diamond-cubic germanium [Fd-3m], complex of a substitutional silicon atom and hydrogen in an interstitial position, at the measured lattice, charge 0, spin 1/2, about C3v symmetry, nucleus: Ge with 4 Ge at 2.43 to 2.45 Å, 6.65 Å from the atom with the most spin, mean of 3 alike
functional: DD-PBE0 on HSE06 geometries
remark: this charge is never the stable one; probably depends on the cell's size; the isotropic part lacks core polarization
isotropic hyperfine coupling A_iso of the ⁷³Ge nucleus: -11.1 MHz
⁷³Ge anisotropic hf coupling A_aniso (A∥ = A_iso + 2A_aniso): 0.13 MHz